According to r2SCANh, NbRbS₅ (P2₁/c, no. 14) has an electronic permittivity of 5.14, a lowest optical vibration at Γ of 19 cm⁻¹ and a highest vibration at Γ, with the longitudinal shift of 541 cm⁻¹.